First-principles data

At the HSE06+D3 level, NaH2I (P21/m) shows a calculated smallest direct gap of 5.474 eV.
At the GGA-PBEsol level, the (100) surface plane of tetragonal erbium manganese germanide (ErMn2Ge2) (I4/mmm, No. 139) (d_slab = 7.8 Å) shows a mean NN distance of 2.493 Å, a distance between the top and bottom atomic planes of the slab of 6.126 Å and a shortest nearest-neighbor distance of 2.346 Å.
According to HSE12s, the (010) surface plane of triclinic Au2GeBi2 (P-1, No. 2) (d_slab = 12.0 Å) has an E_vac − E_F of 4.15 eV.
At the PBEsol+U level, an oxygen substitutional on nitrogen (O(N)) (site 2 of 3) in rhombohedral Ti7C2N5 (R-3m, No. 166) (6.67% O doping) shows a density of electronic states g(E) within roughly 0.4 eV on either side of the Fermi level of 0.328 states/eV per atom.